| crystal | symmetry | system | experiment | method | remark | result |
|---|---|---|---|---|---|---|
| Cr1 V8(101) surface | I4/mmm | 11.1 Å thin film | - | SevenNet-l3i5 (machine-learned potential) | - | surface formation energy 2.8 J m-2 |
| Ge4 S1 Se2 Te1 | P4mm | - | - | PBEsol | - | a-axis length 3.976 Å; length of lattice vector c 11.33 Å; D_calc 5.638 g/cc; average nearest-neighbor distance 2.609 Å; average distance from Ge to its 5 nearest neighbors 2.780 Å |
| Ca1 Sn2 Te3 | - | slab cut parallel to the (001) plane, roughly 13 Å in thickness, a {110} face of the cubic parent, outermost tellurium substituted with sulfur | - | HSE06 | - | EA 4.2 eV |
| Cu1 Ni1 Ru2(110) surface | P4/mmm | 5.4 Å thin film | - | r2SCAN | - | surface formation energy 2.6 J m-2 |
| La2GeI2 | R-3m | sheet, 1 layer | - | PBEsol+D3(BJ) | - | valence band maximum below the vacuum level 4.8 eV |
| GaSe (gallium selenide) | - | S at the Se position (S_Se) (site 1 of 3) in a sheet, sublattice concentration 1/18 | - | HSE06 | - | valence band maximum below the vacuum level 6.1 eV |
| Ge9 Sn5 | Imm2 | Al at the Sn position (Al_Sn) (site 3 of 5), sublattice concentration 1/10 | - | r²SCAN+SOC | - | N(E) within ~0.4 eV of EF 0.140 states/eV per atom |
| Cd1 Hg2 Se5 Zn2(112̄0) surface | R3m | 6.3 Å thin film | - | r2SCAN | - | EA 4.2 eV |
| SrPO3F | P21/c | neutral Sr vacancy, 24-atom cell | - | r²SCAN+D4 | - | calculated widest DOS gap near the Fermi level EF 6.095 eV; calculated ε(lowest unoccupied) − ε(highest occupied) 0.021 eV |
| In1 N3 Sc1 Y1(100) surface | P4/nmm | 6.6 Å thin film | - | r2SCAN | - | average nearest-neighbor distance 2.180 Å; geometric slab thickness excluding atomic radii 5.000 Å; shortest interatomic distance 2.098 Å |
| KTaO₃ (potassium tantalate) | Pm3̄m | - | band gap = 3.5 eV (n-type) | HSE06 | - | calculated widest DOS gap near the Fermi level EF 3.531 eV; calculated ε(lowest unoccupied) − ε(highest occupied) 3.531 eV |
| Al1 N1 Ta1 Ti1(112̄0) surface | P6̄m2 | 6.0 Å thin film | - | PBEsol | - | N(E) within ~0.2 eV of EF 0.623 states/eV per atom |
| Pd2 Sn1 Ti1 | - | slab cut parallel to the (110) plane, ≈9 Å thick, Pd → Fe substitution at the outermost Pd sites | - | MVS | doubtful | electron work function 4.2 eV |
| Mn1 Pt2 Se6 | - | neutral Se antisite on the Pt site (Se_Pt) in a sheet, 27 atoms/cell | - | mBEEF | - | EA 5.0 eV |
| Au4 Cu1 Ga2 Sr1 | R3̄m | - | - | PET-OMat-S (machine-learned potential) | - | elastic tensor component C44 11.30 GPa; Poisson's ratio (Voigt–Reuss–Hill average) 0.382; longitudinal sound speed in the polycrystalline material 2.801 km/s; transverse sound velocity vt of the polycrystalline aggregate 1.222 km/s; θD from the mean sound velocity 151.1 K |
| Ge1 Ir1 Mg1(100) surface | P4/nmm | 12.2 Å thin film | - | SCAN+rVV10 | doubtful: it includes the strain energy of another functional's geometry | surface formation energy 1.6 J m-2 |